Simulation summary

rutile SnO2 (P42/mnm), Mg on Sn's site, charge -1, 1 unpaired electron by PBEsol (remark: sensitive to a small gap between the defect's levels) -> on-site spring constant k_min of magnesium in the most compliant direction 6.7 eV/Å², middle eigenvalue of the on-site force-constant matrix of Mg 8.4 eV/Å², on-site spring constant k_max of magnesium in the direction of greatest stiffness 11.3 eV/Å²